We ran PBEsol on a neutral phosphorus vacancy (site 1 of 4) in rhombohedral In$_{7}$GaP$_{4}$As$_{4}$ (R3m, #160) (48-atom simulation cell) (remark: doubtful: the moment doesn't fit the electron count, so bands are partly filled on this k-mesh) and found that its total magnetization of the cell is 0.631 Bohr magnetons and its largest on-site spin moment is 0.053 Bohr magnetons.
We ran AM05 on a neutral Cu vacancy (14-fold site) in MgTiCu4 (P4/mmm) (24-atom cell) (remark: doubtful) and found that its total magnetization of the cell is 1.132 Bohr magnetons.
We ran r2SCAN on cadmium on the chromium site in monoclinic AgCrTiS$_{4}$ (P2/m, #10) (substituted fraction x = 1/4) (remark: doubtful: the moment doesn't fit the electron count, so bands are partly filled on this k-mesh) and found that its total magnetization of the cell is 8.347 Bohr magnetons and its largest on-site spin moment is 2.848 Bohr magnetons.
We ran HSE06 on lead on the indium site in rhombohedral ScCd$_{3}$InO$_{6}$ (R3m, #160) (substituted fraction x = 1/4) (remark: doubtful) and found that its total magnetization of the cell is 0.500 Bohr magnetons and its largest on-site spin moment is 0.134 Bohr magnetons.
When nickel on the silicon site (site 2 of 2) in α-SrSiO$_{3}$ (substituted fraction x = 1/6) is calculated with r2SCAN, the total magnetization of the cell is 4 Bohr magnetons and the largest on-site spin moment is 2.033 Bohr magnetons.
When a neutral nickel vacancy (site 1 of 3) in rhombohedral Ba$_{6}$Ni$_{5}$O$_{15}$ (R32, #155) (26-atom simulation cell) is calculated with CAM-B3LYP, the total magnetization of the cell is 2 Bohr magnetons.
We ran HSE06 on a neutral interstitial hydrogen atom in cubic CuIn$_{4}$AlO$_{8}$ (F-43m, #216) (28-atom simulation cell) and found that its total magnetization of the cell is 0.012 Bohr magnetons and its largest on-site spin moment is 0.001 Bohr magnetons.
When indium on the zinc site (site 2 of 2) in trigonal MgCdZnSe$_{3}$ (P3m1, #156) (substituted fraction x = 1/6) is calculated with r2SCAN (remark: doubtful: the moment doesn't fit the electron count, so bands are partly filled on this k-mesh), the total magnetization of the cell is 0.778 Bohr magnetons and the largest on-site spin moment is 0.191 Bohr magnetons.
We ran LDA on bismuth on the zinc site in hexagonal ZnTe (P6$_{3}$mc, #186) (substituted fraction x = 1/18) (remark: doubtful: the moment doesn't fit the electron count, so bands are partly filled on this k-mesh) and found that its total magnetization of the cell is 0.665 Bohr magnetons and its largest on-site spin moment is 0.365 Bohr magnetons.
We ran PBEsol on C substituting for As in Fr3Cu3As2 (R-3m) (1 in 8) and found that its total magnetization of the cell is 1 Bohr magnetons and its largest on-site spin moment is 0.200 Bohr magnetons.
When a neutral Ga vacancy (next to 1 N) in Ga3NP2 (Imm2) (30-atom cell) is calculated with PBEsol (remark: doubtful: the moment doesn't fit the electron count, so bands are partly filled on this k-mesh), the total magnetization of the cell is 0.899 Bohr magnetons and the largest on-site spin moment is 0.224 Bohr magnetons.
We ran r2SCAN on Ir substituting for Ge in orthorhombic MgGeN2 (Pna21) (1 in 8) and found that its total magnetization of the cell is 0.999 Bohr magnetons and its largest on-site spin moment is 0.451 Bohr magnetons.
We ran LDA on O substituting for F in BaPbF6 (R-3m) (8.33% O) and found that its total magnetization of the cell is 1 Bohr magnetons and its largest on-site spin moment is 0.833 Bohr magnetons.
We ran HLE16 on a neutral Zn vacancy (site 2 of 2) in MgZn2O3 (P-3m1) (48-atom cell) and found that its total magnetization of the cell is 1.993 Bohr magnetons and its largest on-site spin moment is 0.258 Bohr magnetons.
We ran MS2 on a neutral Cs vacancy in Cs2NaMnH6 (P-3m1) (30-atom cell) and found that its total magnetization of the cell is 7 Bohr magnetons and its largest on-site spin moment is 2.312 Bohr magnetons.
We ran r2SCAN on a neutral platinum-on-vanadium antisite in a sheet of PtV$_{2}$Te$_{6}$ (27-atom simulation cell) (remark: doubtful) and found that its total magnetization of the cell is 6.952 Bohr magnetons.
When a neutral lanthanum vacancy in monoclinic La$_{2}$MoO$_{6}$ (P2$_{1}$/c, #14) (36-atom simulation cell) is calculated with PBEsol, the total magnetization of the cell is 3 Bohr magnetons and the largest on-site spin moment is 0.593 Bohr magnetons.
We ran r2SCAN on thallium on the silicon site in a sheet of ScSiSe$_{3}$ (substituted fraction x = 1/8) and found that its total magnetization of the cell is 1 Bohr magnetons and its largest on-site spin moment is 0.156 Bohr magnetons.
When Br substituting for O (site 1 of 3) in Mg3V2O8 (Cmce) (1 in 16) is calculated with rSCAN, the total magnetization of the cell is 1 Bohr magnetons and the largest on-site spin moment is 0.914 Bohr magnetons.
When Te substituting for I (site 2 of 3) in GeI2 (R-3m) (4.17% Te) is calculated with HSE06 (remark: doubtful), the total magnetization of the cell is 0.999 Bohr magnetons.
When iron on the zinc site (site 1 of 2) in monoclinic ordered Cd$_{0.4}$Zn$_{0.6}$Se (Cm, #8) (substituted fraction x = 1/9) is calculated with PBEsol, the total magnetization of the cell is 4.002 Bohr magnetons and the largest on-site spin moment is 3.221 Bohr magnetons.
We ran r2SCAN on bromine on the chlorine site in rhombohedral Rb$_{2}$AgCrCl$_{6}$ (R-3, #148) (substituted fraction x = 1/18) and found that its total magnetization of the cell is 9 Bohr magnetons and its largest on-site spin moment is 2.860 Bohr magnetons.
We ran optB88-vdW on iron on the manganese site in tetragonal Sr$_{2}$MnS$_{2}$F$_{2}$ (P-4m2, #115) (substituted fraction x = 1/4) and found that its total magnetization of the cell is 1 Bohr magnetons and its largest on-site spin moment is 4.043 Bohr magnetons.
When Ni substituting for Zr in ZrO2 (P42/nmc) (1 in 8) is calculated with TASK, the total magnetization of the cell is 4 Bohr magnetons and the largest on-site spin moment is 2.159 Bohr magnetons.